[r2SCAN+rVV10] C21H21OP (space group R3): ΔEf = -0.10 eV per atom
[r2SCAN+rVV10] CuCoMnSe3 (space group P21/m): ΔEf = -0.39 eV per atom
[r²SCAN] Ti4GaAlO2 (space group P-6m2): ΔEf = -1.60 eV per atom
[r2SCAN+rVV10] RbAgReBr6 (space group P-31c): ΔEf = -0.75 eV per atom
[r2SCAN+U] Mn3O4F2 (space group P-1): ΔEf = -2.17 eV per atom
[r²SCAN] Y2Pd9Sb3 (space group C2/c): ΔEf = -0.73 eV per atom
[r2SCAN+rVV10] H4B2O4 (space group P21/c): ΔEf = -1.44 eV per atom [experimental value: H4B2O4 (phase not stated): formation enthalpy -1410 kJ/mol (single crystal, 298.15 K, solution reaction calorimetry)]
[r²SCAN] Sc5TiRh6 (space group Cmmm): ΔEf = -1.02 eV per atom
[r²SCAN] Ca7Sb3O2 (space group I4/mmm): ΔEf = -1.84 eV per atom
[r2SCAN+rVV10] Ag2BiCl5 (space group C2/c): ΔEf = -0.93 eV per atom
[r²SCAN] CsRb2SiF7 (space group P4/mbm): ΔEf = -3.33 eV per atom
[r²SCAN] Hf3Zr2Bi2 (space group C2/m): ΔEf = -0.21 eV per atom